{"compound": "MgZn2O3", "space_group": "P3m1", "system": "N substituting for O (next to 3 Mg and 1 Zn), 16.7% N", "method": "RPBE", "total spin magnetic moment of the cell [Bohr magnetons]": 0.958, "maximum site-projected spin moment [Bohr magnetons]": 0.325}